{"compound": "pyrite-type OsS2", "system": "using the r²SCAN-relaxed structure", "method": "HISS", "theoretical min. direct gap [eV]": 1.36}
{"compound": "α-InCl", "space_group": "P213", "system": "r2SCAN+rVV10 optimized structure", "method": "mBJ", "theoretical min. direct gap [eV]": 2.46}